Computed values

At the DFT-r2SCAN level, BeNaAgSiSe4 (I-4) (uniaxially strained by -2.4% along [110], zero transverse strain) (remark: without LO-TO splitting) shows a highest phonon wavenumber at q = 0 (without LO–TO splitting) of 506 cm-1.
According to PET-OMat-S (machine-learned potential), InGaAlN3 (P3m1) has a min. optical phonon freq. at Γ (imag. as negative) of 95.87 cm-1, a direction-averaged lattice contribution to the thermal conductivity at room temperature of 60.74 W/mK, an in-plane (⊥ c) lattice thermal conductivity at room temperature of 67.77 W/mK, a lattice thermal conductivity κL along c at room temperature of 46.67 W/mK and a mean κ_lat of the monoisotopic crystal at room temperature of 62.29 W/mK.
According to MACE-MPA-0 (machine-learned potential), EuIr2Ge2 (I4/mmm) (on the lattice of CaIr2Ge2) (remark: without LO-TO splitting) has a highest phonon wavenumber at q = 0 (without LO–TO splitting) of 257 cm-1.
According to PET-OMat-S (machine-learned potential), Ba2AuAs (R-3m) has a ΘD (elastic) of 147.1 K.